Simulation summary

## ZrTiPd (P4/mmm), (110) surface, 9.0 Å film
r²SCAN results
near-Fermi-level density of states (DOS, window half-width ≈ 0.2 eV): 1.070 states/eV per atom

## delta-Pd2Al3, Ge substitutional on Al (GeAl) (11-fold site), 1 in every 27 substituted
rev-vdW-DF2 results
remark: doubtful: it includes the strain energy of another functional's geometry
substitution energy: 1.0 eV

## tetragonal Fr2VOF5 (I4mm), N substitutional on O (N_{O}), 1 in every 4 substituted
HSE06+SOC results
remark: doubtful
theoretical widest band gap in the vicinity of the Fermi level: 2.098 eV

## tetragonal Ti2Pt9Pd (P4/mmm), Ni substitutional on Pt (NiPt) (site 2 of 4), 1 in every 18 substituted
r²SCAN results
substitution energy: 0.5 eV